We ran vdW-DF2 on ZnEt2 adsorbed on bare θ-TaN(0001), ending in Ta (coverage 1.12 per nm², reacted: split into ZnC2H5 (on Ta) and C2H5 (on Ta), 1 Zn-C bond opened) (remark: the same calculation in r2SCAN+rVV10 missed its lab check; the surface is metastable, as it has a lower form; other products may be lower) and found that its reactive adsorption energy relative to the gas-phase molecule (negative = exothermic) is -2.58 eV.

We ran rev-vdW-DF2//r2SCAN+rVV10 on GaMe3 adsorbed on fluorinated β-Ga2O3(010), with 2.9 terminal F and 8.7 bridging F per nm² (coverage 0.73 per nm², reacted: split into GaC2H6 (on F) and CH3 (on Ga), 1 Ga-C bond opened) (remark: not checked against measurements; the surface is metastable, as it has a lower form; other products may be lower) and found that its reactive adsorption energy relative to the gas-phase molecule (negative = exothermic) is -2.47 eV.

We ran r2SCAN+rVV10 on adsorbed ZrCl4 on CH3-terminated amorphous SiO2, with 4.1 CH3 per nm² bonded to surface Si (coverage 0.69 per nm², reacted: split into ZrCl3 (on O) and Cl (on Si), 1 Zr-Cl bond opened) (remark: not checked against measurements; one small patch, and a learned potential made the glass; other products may be lower) and found that its reactive adsorption energy relative to the gas-phase molecule (negative = exothermic) is -1.30 eV.

When CF3COOH adsorbed on amorphous Si2N2O with 1.7 NH2, 3.4 OH and 3.4 NH per nm² (coverage 0.85 per nm², reacted: 1 of its O on 1 Si, 1 of its C on 1 N, inserted into a surface bond, and in the surface 1 Si-N bond opened) is calculated with ωB97M-V//r2SCAN+rVV10 (remark: not checked against measurements; one small patch, and a learned potential made the glass; the surface is metastable, as it has a lower form; other products may be lower), the reactive adsorption energy relative to the gas-phase molecule (negative = exothermic) is -1.42 eV.

When Pt(MeCp)Me3 adsorbed on bare Ge(100), with buckled dimers (p(2×2)) (coverage 0.78 per nm², reacted: split into PtC8H13 (on Ge) and CH3 (on Ge), 1 Pt-C bond opened) is calculated with r2SCAN+rVV10 (remark: this method missed its lab check; other products may be lower), the reactive adsorption energy relative to the gas-phase molecule (negative = exothermic) is -2.80 eV.

When ZnEt2 adsorbed on bare α-Al2O3(0001) (coverage 0.73 per nm², reacted: split into ZnC2H5 (on O) and C2H5 (on Al), 1 Zn-C bond opened) is calculated with r2SCAN+rVV10 (remark: not checked against measurements; other products may be lower), the reactive adsorption energy relative to the gas-phase molecule (negative = exothermic) is -2.63 eV.

We ran ωB97M-V//r2SCAN+rVV10 on HBr adsorbed on amorphous HfO2 with 6.7 F per nm² (coverage 0.84 per nm², reacted: split into Br (on Hf) and H (on O), 1 Br-H bond opened) (remark: not checked against measurements; one small patch, and a learned potential made the glass; the surface is metastable, as it has a lower form; other products may be lower) and found that its reactive adsorption energy relative to the gas-phase molecule (negative = exothermic) is -1.49 eV.

We ran ωB97M-V//r2SCAN+rVV10 on NO on a Si(100)-(2×1) slab whose dimer atoms each carry one H (coverage 0.85 per nm², reacted: its N on 2 Si, inserted into a surface bond, and in the surface 1 Si-Si bond opened) (remark: not checked against measurements; other products may be lower) and found that its reactive adsorption energy relative to the gas-phase molecule (negative = exothermic) is -1.27 eV.

When H2O adsorbed on bare Mo(110) (coverage 0.89 per nm², reacted: split into OH (on Mo) and H (on Mo), 1 O-H bond opened) is calculated with rev-vdW-DF2 (remark: the same calculation in r2SCAN+rVV10 missed its lab check; other products may be lower), the reactive adsorption energy relative to the gas-phase molecule (negative = exothermic) is -2.10 eV.

We ran rev-vdW-DF2 on ZnCl2 adsorbed on the bare (111) facet of Cu (coverage 1.14 per nm², reacted: split into ZnCl (on Cu) and Cl (on Cu), 1 Zn-Cl bond opened) (remark: the same calculation in r2SCAN+rVV10 missed its lab check; other products may be lower) and found that its reactive adsorption energy relative to the gas-phase molecule (negative = exothermic) is -1.56 eV.

When Si(OEt)4 adsorbed on bare rutile SnO2(110) (coverage 0.78 per nm², reacted: split into SiC6H15O3 (on O and Sn) and C2H5O (on Sn), 1 Si-O bond opened) is calculated with rev-vdW-DF2//r2SCAN+rVV10 (remark: not checked against measurements; depends on the slab's thickness; other products may be lower), the reactive adsorption energy relative to the gas-phase molecule (negative = exothermic) is -3.03 eV.

We ran r2SCAN+rVV10 on SiH2Cl2 adsorbed on hydroxylated monoclinic ZrO2(-111), with 4.5 bridging OH per nm² (coverage 0.75 per nm², reacted: split into SiH2 (on O) and 2 × Cl (on Zr), 2 Si-Cl bonds opened) (remark: not checked against measurements; other products may be lower) and found that its reactive adsorption energy relative to the gas-phase molecule (negative = exothermic) is -1.94 eV.